Q: What does r2SCAN+rVV10 give for a neutral Ta-on-Nb antisite in TaNbAsP (Imm2) (36-atom cell, from the pure elements)?
A: The formation energy is 0.27 eV.

Task: estimate the SevenNet-0 (machine-learned potential) result for a neutral vacancy on the O sublattice (site 3 of 4) in monoclinic Nb1 O8 Ti3 (P2/m) (24 atoms per supercell, pure elements as reference).
Answer: formation energy 4.92 eV

Task: estimate the PBEsol result for orthorhombic Ba2 O6 Sn1 Ti1 (Amm2).
Answer: lattice constant a 8.036 Å, lattice constant b 5.768 Å and lattice constant c 5.792 Å

Task: estimate the AM05 result for a neutral K antisite on the Cs site in elpasolite Cs₂KScCl₆ (supercell size: 30 atoms).
Answer: calculated widest gap near the Fermi level 4.051 eV and calculated gap between filled and empty levels 4.051 eV

Task: estimate the HSE06 result for orthorhombic Al1 As2 Ga2 Sb1(010) (Imm2) (film thickness 8.3 Å).
Answer: electron affinity 3.79 eV

Task: estimate the PBEsol result for a neutral vacancy on the Si sublattice in monoclinic In1 O7 Sc1 Si2 (C2) (33 atoms per supercell, pure elements as reference).
Answer: formation energy 15.44 eV

Q: What does PET-OMat-S+D3(BJ) (machine-learned potential) give for trigonal Ca1 I6 La1 Na1 (P312)?
A: The elastic constant C44 is 11.01 GPa.

Task: estimate the LDA result for cubic Cu(110) (Fm-3m) (film thickness 5.0 Å) (remark: doubtful).
Answer: density of states within about 0.2 eV of the Fermi level 0.342 states/eV per atom

Q: What does SevenNet-0 (machine-learned potential) give for tetragonal Nb8 Ni2 Si1 Sn1 (P422)?
A: The bulk modulus is 195 GPa.

Task: estimate the PBE result for a free-standing 2D crystal of Bi2 La2 O2 S1 Se3.
Answer: electron effective mass 0.13 electron masses

Task: estimate the r²SCAN result for Si substituting for Ga (site 1 of 3) in Ga3YN4 (P3m1) (1 in 12).
Answer: calculated widest gap near the Fermi level 1.605 eV and calculated gap between filled and empty levels 0.000 eV

Task: estimate the PBE result for Cu3Au-type MnPt₃(111) (film thickness 6.7 Å).
Answer: density of states within about 0.2 eV of the Fermi level 1.079 states/eV per atom and largest spin moment on one atom 3.935 μB

Task: estimate the PBE result for the (11-20) surface of delta-WN (P-6m2) (5.7 Å film).
Answer: surface energy 1.65 J/m²

Task: estimate the LDA result for hcp Rh.
Answer: density of states within about 0.2 eV of the Fermi level 1.536 states/eV per atom and mean Fermi velocity 4.290 10⁵ m/s

Task: estimate the PBE0@PBE result for In substituting for Sn in gamma-SnF2 (P41212) (12.5% In) (remark: doubtful).
Answer: calculated widest gap near the Fermi level 2.033 eV

Task: estimate the RPBE result for β-GaAlO₃(100) (film thickness 11.5 Å).
Answer: ionization energy 6.61 eV

Task: estimate the PBEsol result for a neutral vacancy on the B sublattice (site 1 of 2) in orthorhombic B8 Nb1 Ta1 Ti2 (Pmmm) (supercell size: 24 atoms).
Answer: mean outward shift of the defect site's first shell of neighbours -0.004 Å and largest shift of a host atom 0.040 Å

Task: estimate the PBEsol result for monoclinic Al1 As1 In1 P1(010) (Pm) (film thickness 14.3 Å).
Answer: calculated smallest direct gap 1.230 eV

Q: What does PBEsol+D3(BJ) give for tetragonal Al1 As4 Ga1 In2 (P-42m)?
A: The formation energy is -0.21 eV per atom.

Q: What does LDA give for the (010) surface of Hf3ZrN4 (C2/m) (4.8 Å film) (remark: doubtful: it includes the strain energy of another functional's geometry)?
A: The surface energy is 3.46 J/m².

Q: What does LDA give for rhombohedral As1 I1 Sn2 (R-3m)?
A: The formation energy is -0.32 eV per atom.

Task: estimate the rev-vdW-DF2 result for a neutral Mo antisite on the Te site (next to 3 Mo) in trigonal Mo1 Se2 Te2 W1 (P3m1) (24 atoms per supercell, pure elements as reference).
Answer: formation energy 4.26 eV

Q: What does r²SCAN give for a neutral vacancy on the Nb sublattice in Nb₂InC MAX phase (32 atoms per supercell, pure elements as reference) (remark: doubtful: it includes the strain energy of another functional's geometry)?
A: The formation energy is 3.18 eV.

Task: estimate the LDA result for the (100) surface of IrPtGe2 (Pmn21) (7.3 Å film).
Answer: mean distance to the nearest neighbour 2.418 Å, distance between the film's outermost nuclei 5.693 Å and shortest distance between two atoms 2.392 Å

Q: What does PBE+D3(BJ) give for trigonal Mo1 S2 Se2 V1 (P3m1)?
A: The density of states within about 0.4 eV of the Fermi level is 0.284 states/eV per atom, the spin polarisation near the Fermi level is -24.01 % and the largest spin moment on one atom is 0.733 μB.

Q: What does PBEsol give for the (100) surface of CoFe (Cmmm) (4.2 Å film) (remark: doubtful)?
A: The spin polarisation near the Fermi level is -77.55 %.

Q: What does r²SCAN give for orthorhombic Ag1 Cu5 Sn2 (Pmm2)?
A: The density of states within about 0.4 eV of the Fermi level is 0.241 states/eV per atom.

Q: What does PBEsol give for trigonal Al1 As1 Ga1 N1(11-20) (P3m1) (film thickness 5.3 Å)?
A: The surface energy is 0.46 J/m².

Q: What does HSE03 give for a free-standing 2D crystal of trigonal S1 Se1 Sn1 (P3m1) (5-layer) (remark: doubtful)?
A: The ionization energy is 6.75 eV.

Task: estimate the r²SCAN result for Sn2Ge5Si (R3m).
Answer: density of states within about 0.4 eV of the Fermi level 0.053 states/eV per atom

Task: estimate the PET-OMAD-S (machine-learned potential) result for GeSSe (P2/m) (remark: doubtful: it includes the strain energy of another functional's geometry).
Answer: formation energy -0.22 eV per atom

Task: estimate the HSE06 result for the (100) surface of theta-Al2O3 (C2/m) (5.8 Å film).
Answer: ionization energy 8.25 eV